When the (112̄0) facet of ScAlN₂ in P3m1 (5.0 Å film) is calculated with GGA-PBEsol, the calculated energy gap is 1.8 eV. We ran GGA-PBE on the (112̄0) facet of AlBN₂ in R3m (8.6 Å film) and found that its calculated energy gap is 2.5 eV. Experimentally, ScHO2 (orthorhombic, Cmcm) has a density of 3020 kg/m³. We ran rev-vdW-DF2 on ScHO₂ in Cmc2₁ and found that its lattice constant a is 3.254 angstrom, its b lattice parameter is 12.88 angstrom, its unit-cell parameter c is 4.039 angstrom, its mass density is 3.059 g/cm3, its mean nearest-neighbor separation is 1.544 angstrom and its mean spacing of neighbouring layers is 6.442 angstrom. When the (112̄0) facet of PtNiTe₂ in R3m (5.8 Å film) is calculated with GGA-PBEsol, the calculated energy gap is 0.0 eV. When a neutral Nb vacancy (site 1 of 2) in Nb3Ag in P2/m (32-atom cell, Nb-rich) is calculated with PET-OMAD-S (machine-learned potential), the formation energy E_f is 1.9 eV. When TaNbN in P4/nmm is calculated with PET-MAD-S 1.6 (machine-learned potential) (remark: without LO-TO splitting), the highest-frequency Γ mode without LO–TO splitting is 609 cm⁻¹. We ran GGA-PBE on V_{Ti}× in ZrTiGe₂ in Pmma (32-atom cell, from the pure elements) (remark: doubtful: it includes the strain energy of another functional's geometry) and found that its formation energy E_f is 1.5 eV. We ran GGA-PBE on the (101) surface of Mg4SiGe in P4/mmm (3.6 Å film) and found that its γ_surf is 0.6 J/m^2. When a two-dimensional structure of Cd₂AsBr in R3m (4 layers) is calculated with PBE+D3(BJ) (remark: doubtful), the electron work function is 4.6 eV. When the (110) facet of thorium chloride in I4₁/amd (9.0 Å film) is calculated with r²SCAN, the γ_surf is 0.3 J/m^2. We ran DFT-LDA on MnFeNi₆ in Fm3̄m and found that its net magnetization is 1.1 Bohr magnetons per atom. When a sheet of MoSeTe in C2/m (2 layers) is calculated with DFT-LDA, the ionization energy is 5.1 eV. When the (001) facet of KSbS₂ in C2/c (11.7 Å film) is calculated with PBE0@PBE, the ionization energy is 5.5 eV. When the (110) facet of Pb₆S₅Se in P2/m (11.1 Å film) is calculated with GGA-PBEsol, the calculated energy gap is 0.8 eV. We ran PW91 on a (001) slab of columbium carbide (about 9 Å thick, with Hf for the outermost Nb) and found that its density of electronic states g(E) within roughly 0.2 eV on either side of the Fermi level is 0.277 states/eV per atom. When the (110) facet of TiSnS₄ in Imma (5.1 Å film) is calculated with PET-MAD-S 1.6 (machine-learned potential), the γ_surf is 0.4 J/m^2. When Ca₃Au in Pnma is calculated with rev-vdW-DF2, the density of electronic states g(E) within roughly 0.4 eV on either side of the Fermi level is 0.858 states/eV per atom. When Al₇P₃Sb₄ in C2 is calculated with PET-OMat-S (machine-learned potential), the compression modulus is 61 GPa. We ran GGA-PBEsol on a (111) slab of Sc₃In (about 8 Å thick, with Cd for the outermost In) and found that its electron work function is 3.8 eV. When In_{Sn} (next to 3 Au and 3 Cu) in Au₃CuSn₄ in P3̄m1 (1 in 16) is calculated with PET-OMat-S (machine-learned potential), the substitution energy is -0.1 eV. Experiment gives undoped GaP (F-43m) a band gap of 2.24 eV (300 K). We ran PBE+D3(BJ) on V_{P}× in zinc-blende gallium monophosphide (32-atom cell) and found that its calculated maximum gap around the Fermi energy is 0.911 eV and its calculated HOMO-LUMO gap is 0.000 eV. We ran MACE-MPA-0 (machine-learned potential) on In₃GaPAs₂Sb in Pm and found that its formation energy per atom is -0.2 eV per atom. When the (010) facet of Ga₃PSb₂ in Imm2 (12.7 Å film) is calculated with PET-OMat-S (machine-learned potential), the γ_surf is 0.4 J/m^2. We ran HSE06@PBE on the (010) facet of BaNCSCl in P2₁/m (11.4 Å film) and found that its calculated energy gap is 5.2 eV.